Simulation summary

- Zr2MoRh (Fm-3m): HSE (remark: without LO-TO splitting) highest-frequency Γ mode without LO–TO splitting 212 1/cm
- Sr4Sc4In3Ga (I4mm), +2% uniaxial strain along [110]: HSE (remark: without LO-TO splitting) highest-frequency Γ mode without LO–TO splitting 232 1/cm
- Sc2BiAs (R-3m): GGA-PBEsol (remark: without LO-TO splitting) highest-frequency Γ mode without LO–TO splitting 237 1/cm
- LaAuGe2 (R-3m): PET-OMat-S (machine-learned potential) (remark: without LO-TO splitting) highest-frequency Γ mode without LO–TO splitting 176 1/cm